DFT results

We ran PET-OMat-S (machine-learned potential) on CaPtSi3 (Cmmm, #65) and found that its ΔHf is -0.58 eV/atom.
We ran HSE on AlCoNiCu (Pmmm, #47) (remark: doubtful) and found that its ΔHf is -0.28 eV/atom.
When RbInAs (C2/m, #12) is calculated with r²SCAN, the ΔHf is -0.57 eV/atom.
We ran r²SCAN+rVV10 on La3Ni2Ge2 (Immm) and found that its ΔHf is -0.69 eV/atom.
We ran r²SCAN+D3(BJ) on ScInSe3 (R3m) and found that its ΔHf is -1.31 eV/atom.
We ran r²SCAN on UTi2 (Fd-3m, #227) and found that its ΔHf is 0.39 eV/atom.
When Y6FeO12 (R-3, #148) is calculated with LDA (remark: doubtful: it includes the strain energy of another functional's geometry), the ΔHf is -3.35 eV/atom.
We ran PET-OMat-S (machine-learned potential) on NbGe7C8 (P3m1, #156) and found that its ΔHf is 0.38 eV/atom.
We ran PET-OMat-S (machine-learned potential) on PbHg6Te7 (R3m, #160) and found that its ΔHf is -0.17 eV/atom.
We ran RPA@r²SCAN on PbHgS2 (P4/mmm, #123) and found that its ΔHf is -0.36 eV/atom.
We ran BEEF-vdW on Sc4TiMnCu6 (P-3m1) (remark: doubtful: it includes the strain energy of another functional's geometry) and found that its ΔHf is -0.13 eV/atom.
We ran TM on NiAuAg3In (P-6m2) and found that its ΔHf is 0.03 eV/atom.
We ran r²SCAN on Hf2PdNi3Al2 (P3m1, #156) and found that its ΔHf is -0.70 eV/atom.
When ZrS2O6 (P-3m1) is calculated with r²SCAN+D3(BJ), the ΔHf is -2.11 eV/atom.
When HfZr2Cu (P4/mmm, #123) is calculated with PET-OMat-S (machine-learned potential), the ΔHf is -0.11 eV/atom.
When C8H5IN2O6 (P-1, #2) is calculated with HSE06+D3(BJ) (remark: doubtful: it includes the strain energy of another functional's geometry), the ΔHf is -0.19 eV/atom.
When YSc2InAs (P4/mmm, #123) is calculated with HSE (remark: doubtful: it includes the strain energy of another functional's geometry), the ΔHf is -0.70 eV/atom.
When Ag5Pt4Ni (Pmmm, #47) is calculated with r²SCAN+rVV10 (remark: doubtful), the ΔHf is 0.08 eV/atom.
When ordered YSc0.5In0.5N2 (Cmmm, #65) is calculated with GGA-PBEsol, the ΔHf is -1.37 eV/atom.
When Co5Al6 (Immm, #71) is calculated with LDA (remark: doubtful: it includes the strain energy of another functional's geometry), the ΔHf is -0.56 eV/atom.
We ran r²SCAN on ordered Mg0.25Zn0.75CN2 (R-3m, #166) and found that its ΔHf is -0.29 eV/atom.
We ran AM05 on Ca3In2O6 (I4/mmm, #139) (remark: doubtful: it includes the strain energy of another functional's geometry) and found that its ΔHf is -2.12 eV/atom.
We ran r²SCAN on SrWF6 (Fm-3m, #225) (I4/m before relaxation) and found that its ΔHf is -3.06 eV/atom.
When ZrAuSn (P-6m2, #187) is calculated with PET-OMAD-S (machine-learned potential), the ΔHf is -0.51 eV/atom.